Calculated properties

SnGe3Sb4 (P-3m1, No. 164)
functional: PET-OMAD-S (machine-learned potential)
Hill shear modulus: 21.81 GPa
modulus of elasticity (Hill average): 58.30 GPa
highest Γ-point phonon frequency of the simulation cell: 154.1 cm-1

cubic SrTiO3 (Pm-3m)
functional: PBE
calculated widest band gap in the vicinity of the Fermi level: 1.839 eV
calculated energy separation between the highest filled and lowest empty states: 1.839 eV
experiment: band gap 3.2 eV (298 K)

Sc2Ge2S5 (P-3m1, No. 164), two-dimensional crystal, 1L nanosheet
functional: rev-vdW-DF2
valence band maximum below the vacuum level: 6.25 eV

Mo2SSe3 (P3m1, No. 156), I_Se (site 1 of 3), substitution level 1/12
functional: PBE+D3(BJ)
substitution energy E_sub: 1.38 eV